Simulation summary

At the r2SCAN ΔSCF on r2SCAN+rVV10 geometries level, a C atom (in CH3In; bonded to 3 H and In) of reacted InMe3 (split into CH3In (on N) and 2 × CH3 (on Si)) on bare β-Si3N4(10-10) (coverage 0.76 per nm²) (remark: its lab check passed, but had no case like this; other products may be lower) shows a C 1s core ionization energy (relative to the vacuum level of the surface with no adsorbate, calibrated using one experimental peak) of 290.81 eV.
According to RPBE ΔSCF on r2SCAN+rVV10 geometries, a C atom (in CH3Al; bonded to 3 H and Al) of the adsorbed product of the step AlMe2* → AlMe* + Me* (earlier: AlMe3 monomer dissociates at its bond to Me) on clean Cu(111) (coverage 1.14 per nm²) (remark: its lab check passed, but had no case like this; the product may have lower forms; the hole is probably overscreened in this small cell) has an EB(C 1s) (EF = 0, calibrated to one experimental line) of 283.93 eV.
At the r2SCAN ΔSCF on r2SCAN+rVV10 geometries level, a C atom (in C8H21N2Sn; bonded to 3 H and N; one of 4 alike) of the adsorbed product of the step O-H* + Sn(tBu)(NMe2)3 → O-Sn(tBu)(NMe2)2* + HNMe2 on α-cristobalite SiO2(101) with 4.9 single silanols per nm² (coverage 0.61 per nm²) (remark: its lab check passed, but had no case like this; the product may have lower forms) shows a C 1s core ionization energy (relative to the vacuum level of the surface with no adsorbate, calibrated using one experimental peak) of 291.39 eV.
According to r2SCAN ΔSCF on r2SCAN+rVV10 geometries, a C atom (bonded to H, 2 C and Ru; one of 5 alike) of intact adsorbed RuCpEt(CO)2 on hydroxyl-covered monoclinic ZrO2(-111) with a bridging OH density of 4.5 × 10¹⁴ cm⁻² (coverage 0.75 per nm²) (remark: its lab check passed, but had no case like this) has a C 1s core ionization energy (relative to the vacuum level of the surface with no adsorbate, calibrated using one experimental peak) of 290.37 eV.
According to r2SCAN ΔSCF on r2SCAN+rVV10 geometries, a C atom (in a molecule with no bond to the surface; bonded to H, O and C) of intact adsorbed benzaldehyde on hydroxylated α-Al2O3(0001), with 15.3 bridging OH per nm² (coverage 0.73 per nm²) (remark: its lab check passed, but had no case like this; less sure, as electrons probably drifted into a level that the hole pulls down) has a C 1s core ionization energy (relative to the vacuum level of the surface with no adsorbate, calibrated using one experimental peak) of 291.79 eV.
At the r2SCAN ΔSCF on r2SCAN+rVV10 geometries level, a C atom (bonded to 3 F and C) of intact adsorbed CF3COOH on pristine monoclinic HfO2(-111) (coverage 0.76 per nm²) (remark: its lab check passed, but had no case like this; at best metastable, as a reacted form is lower; a bond of the surface opens) shows a C 1s core ionization energy (relative to the vacuum level of the surface with no adsorbate, calibrated using one experimental peak) of 297.05 eV.
At the r2SCAN ΔSCF on r2SCAN+rVV10 geometries level, a C atom (bonded to 3 H and C) of intact adsorbed HNEtMe on clean Mo(110) (coverage 0.89 per nm²) (remark: its lab check passed, but had no case like this) shows an EB(C 1s) (EF = 0, calibrated to one experimental line) of 285.02 eV.
At the PBEsol ΔSCF on r2SCAN+rVV10 geometries level, a C atom (in C2H6Ga; bonded to 3 H and Ga; one of 2 alike) of the adsorbed product of the step N-H* + GaMe3 → N-GaMe2* + CH4 on GaN(10-10) with coadsorbed NH2 and H, one on each first-layer Ga and N atom, respectively (coverage 1.01 per nm²) (remark: its lab check passed, but had no case like this; the product may have lower forms) shows a C 1s core ionization energy (relative to the vacuum level of the surface with no adsorbate, calibrated using one experimental peak) of 288.00 eV.
At the PBEsol ΔSCF on r2SCAN+rVV10 geometries level, a C atom (bonded to 3 H and N; C-N 1.45 Å) of intact adsorbed Sn(NMe2)4 on clean c-TaN(100) with a distorted structure (coverage 0.65 per nm²) (remark: its lab check passed, but had no case like this; the thin slab distorts; the surface is metastable, as it has a lower form; the slab is probably too thin, so it may be 0.4 eV off; at best metastable, as a reacted form is lower; the hole is probably overscreened in this small cell; a charge-transfer final state, so the main line may lie higher) shows an EB(C 1s) (EF = 0, calibrated to one experimental line) of 286.51 eV.
According to r2SCAN ΔSCF on r2SCAN+rVV10 geometries, a C atom (in C5H5; bonded to H and 2 C, and to Ta of the surface) of the adsorbed product of the step RuCp2 → Ru(C5H5)* + C5H5* on clean Ta(110) (coverage 0.81 per nm²) (remark: its lab check passed, but had no case like this; the product may have lower forms) has an EB(C 1s) (EF = 0, calibrated to one experimental line) of 283.87 eV.
At the RPBE ΔSCF on r2SCAN+rVV10 geometries level, a C atom (bonded to 3 H and Si; one of 2 alike) of intact adsorbed SiMe2Cl2 on clean Ir(111) (coverage 0.98 per nm²) (remark: its lab check passed, but had no case like this; at best metastable, as a reacted form is lower) shows an EB(C 1s) (EF = 0, calibrated to one experimental line) of 283.99 eV.
According to PBEsol ΔSCF on r2SCAN+rVV10 geometries, a C atom (bonded to 3 H and S) of intact adsorbed MeSH on p(2×2) asymmetric-dimer reconstruction of clean Ge(100) (coverage 0.78 per nm²) (remark: its lab check passed, but had no case like this; less sure, as electrons probably drifted into a level that the hole pulls down) has a C 1s core ionization energy (relative to the vacuum level of the surface with no adsorbate, calibrated using one experimental peak) of 290.39 eV.
According to r2SCAN ΔSCF on r2SCAN+rVV10 geometries, a C atom (bonded to N and 3 C; C-N 1.47 Å, C-C 1.53 Å) of intact adsorbed Mo(NtBu)2(NMe2)2 on bare Ru(0001) (coverage 0.63 per nm²) (remark: its lab check passed, but had no case like this; partly dissociated, with a bond stretched by over 18%) has an EB(C 1s) (EF = 0, calibrated to one experimental line) of 286.01 eV.
At the PBEsol ΔSCF on r2SCAN+rVV10 geometries level, a C atom (bonded to 3 H and N; C-N 1.46 Å; one of 4 alike) of intact adsorbed Hf(NMe2)4 on hydroxyl-covered wurtzite-type ZnO(0001) bearing 5.6 bridge-bonded OH groups per square nanometer (coverage 0.92 per nm²) (remark: its lab check passed, but had no case like this; the slab has an unscreened polarization field; the slab's own field lowers the top's lines by roughly 0.2 eV against the substrate's; a bond of the surface opens) shows a C 1s core ionization energy (relative to the vacuum level of the surface with no adsorbate, calibrated using one experimental peak) of 288.50 eV.
According to PBEsol ΔSCF on r2SCAN+rVV10 geometries, a C atom (in C5H7O2; bonded to H and 2 C) of reacted acetylacetone (enol) (split into C5H7O2 (on La) and H (on O)) on clean hexagonal La2O3(0001) (coverage 0.83 per nm²) (remark: its lab check passed, but had no case like this; other products may be lower; a little less sure, as it converged slowly) has a C 1s core ionization energy (relative to the vacuum level of the surface with no adsorbate, calibrated using one experimental peak) of 289.08 eV.
At the r2SCAN ΔSCF on r2SCAN+rVV10 geometries level, a surface C atom (bonded to 3 C, and to O of the adsorbate; 0.1 Å above the adsorbate-free surface's top heavy atom; one of 2 alike) beside reacted acetic acid (split into C2H3O2 (on C) and H (on C)) on clean diamond C(100)(2×1), symmetric-dimer reconstruction (coverage 0.99 per nm²) (remark: other products may be lower) shows a C 1s core ionization energy (relative to the vacuum level of the surface with no adsorbate, calibrated using one experimental peak) of 291.66 eV, a C 1s BE shift from the substrate signal of 0.71 eV, a ΔBE_initial(C 1s) vs. substrate peak of 0.65 eV and a screening component of the substrate-referenced carbon 1s binding-energy shift of 0.06 eV.